DFT results

crystal & system & functional & remark & interlayer spacing d (between the facing atomic planes) [Å] & electrostatic potential offset between vacuum plateaus (top minus bottom) [mV] & interlayer C-mode frequency (rigid-layer approximation) [cm^-1] & LB mode frequency (rigid-layer approximation) [cm^-1] \\
\hline
antiparallel bilayer of H-WTe2 on GaS in AbbA BaB stacking & registry given bottom first, anions in caps, strained to a shared lattice constant a & LDA & not checked against measurements & 3.195 & 25.6 & 17.1 & 28.2 \\